DFT results

Formula	System	Functional	Remark	Result
HfSSe (S-Hf-Se from the top) on HfS2 in the AbC BcA stacking	registry given bottom first, anions in caps, strained to a shared lattice constant a	HSE06-D3(BJ) on r²SCAN+rVV10 geometries	not checked against measurements; sensitive to the layer spacing, which this method didn't relax	energy relative to AbC AbC stacking 32.69 meV per unit cell
two-layer MgBr2 in parallel orientation (bottom layer AbC, top layer BcA)	bottom-up stacking notation, uppercase anions	optB86b-vdW	not checked against measurements; sensitive to the choice of valence shells	energy relative to AbC AbC stacking 2.40 meV per unit cell; interlayer spacing between the facing atomic planes 3.270 Å